Al3InMg2O8 in C2/m, neutral oxygen vacancy (next to 1 Al), supercell of 28 atoms
functional: r2SCAN
largest displacement magnitude among host-lattice atoms: 0.474 Å

TiNi in Pnma, (010) slab, slab thickness = 4.1 Å
functional: HSE06
electronic density of states near the Fermi level (within about 0.2 eV): 0.669 states/eV per atom

ThNa2F6 in P-31m
functional: PET-MAD-S 1.6 (machine-learned potential)
formation energy from the elements: -3.80 eV atom⁻¹

MgLiLa3Sr in I4/mmm
functional: PET-OMat-S (machine-learned potential)
transverse wave speed cT in a polycrystalline solid: 1.718 km s⁻¹
Debye temperature from elastic constants: 173.3 K